Calculated properties

At the DFT-PBEsol level, trigonal Rh2In2Sn (space group No. 164) ((0001) in-plane biaxial strain of -1.5%) shows a minimum optical phonon frequency ω_min at the Γ point (imaginary modes negative) of 118.3 cm-1.
At the MACE-MPA-0 (machine-learned potential) level, monoclinic Cs2Cd2SnTe4 (space group No. 12) (-3% strain along the [100] axis, no transverse cell relaxation) shows a strain energy of 3.898 meV/atom and an applied uniaxial stress (σ > 0 for tension) of -1.079 GPa.
According to HISS, orthorhombic Hf2CN (space group No. 59) has a density of electronic states g(E) within roughly 0.2 eV on either side of the Fermi level of 0.141 states/eV per atom.
According to DFT-r2SCAN, orthorhombic ScZrRuCu (space group No. 44) has a density of electronic states g(E) within roughly 0.4 eV on either side of the Fermi level of 0.624 states/eV per atom and a Γ-point frequency of the computational cell's topmost phonon branch of 258.4 cm-1.